DFT results

Compound	Space group	Case	lab value	Functional	Remark	Result
cubic AuZn	P213, cubic	-	-	WC	doubtful: the k-mesh, or the interpolation on it, may be too coarse	electronic DOS in a window of about ±0.2 eV centered on the Fermi energy 0.240 states/eV per atom
In3BAsSb3	R3m	-	-	GGA-PBEsol	-	electronic DOS in a window of about ±0.2 eV centered on the Fermi energy 0.107 states/eV per atom; polycrystalline shear modulus in the Voigt-Reuss-Hill approximation 23.48 GPa; Hill-averaged Young's modulus 61.21 GPa; elastic tensor component C11 78.44 GPa; elastic tensor component C12 35.88 GPa; elastic tensor component C13 32.73 GPa
Ti3Sn	Pm-3m	+1.6% biaxial strain in the (001) plane	-	HSE06	-	electronic DOS in a window of about ±0.2 eV centered on the Fermi energy 0.802 states/eV per atom; ⟨v_F⟩ 2.518 10⁵ m/s; E(ε) − E(0) 2.634 meV/atom; mean in-plane stress σ_∥ (positive = tensile) 1.740 GPa
trigonal MnSeTe	P3m1, trigonal	-	-	rVV10	-	electronic DOS in a window of about ±0.2 eV centered on the Fermi energy 0.464 states/eV per atom; ⟨v_F⟩ 3.795 10⁵ m/s; spin polarization around the Fermi energy 33.06 %; largest single-site spin moment (m_max) 3.173 μB
tetragonal SrYSi4	I-4m2, tetragonal	cell parameters taken from SrYAl4	-	WC	-	electronic DOS in a window of about ±0.2 eV centered on the Fermi energy 0.404 states/eV per atom
rhombohedral CuGePSe	R3m, rhombohedral	-	-	revTPSS	-	electronic DOS in a window of about ±0.2 eV centered on the Fermi energy 0.160 states/eV per atom; ⟨v_F⟩ 3.976 10⁵ m/s
orthorhombic Sr2Mg2PdPtSi4	C222, orthorhombic	-	-	HSE06	-	electronic DOS in a window of about ±0.2 eV centered on the Fermi energy 0.256 states/eV per atom
rhombohedral Zr2VGa3	R-3m, rhombohedral	-	-	PBEsol+SOC	-	electronic DOS in a window of about ±0.2 eV centered on the Fermi energy 0.863 states/eV per atom; largest single-site spin moment (m_max) 0.405 μB; largest orbital moment magnitude on any atom 0.020 μB
trigonal Mg6Pd2Al	P-3m1, trigonal	-	-	r²SCAN	-	electronic DOS in a window of about ±0.2 eV centered on the Fermi energy 0.258 states/eV per atom
Ni3Sn-type Ni3In	-	uniaxially strained by -2.4% along [1-100]	-	rev-vdW-DF2	-	electronic DOS in a window of about ±0.2 eV centered on the Fermi energy 1.138 states/eV per atom; spin polarization around the Fermi energy -38.05 %; largest single-site spin moment (m_max) 0.192 μB
anti-CdCl2-type diyttrium carbide	-	strained +3% in shear between [11-20] and [1-100]	-	LDA	-	electronic DOS in a window of about ±0.2 eV centered on the Fermi energy 0.951 states/eV per atom; ⟨v_F⟩ 2.216 10⁵ m/s
D019 Fe3Sn	P63/mmc, hexagonal	strained +5.4% in shear between [11-20] and [0001]	unstrained Fe3Sn (D0_19, P63/mmc): ordered moment = 2.27 μB (for Fe, 77 K)	HSE06	-	electronic DOS in a window of about ±0.2 eV centered on the Fermi energy 0.294 states/eV per atom; spin polarization around the Fermi energy -18.75 %; largest single-site spin moment (m_max) 3.087 μB; E(ε) − E(0) 4.213 meV/atom; shear stress τ 1.865 GPa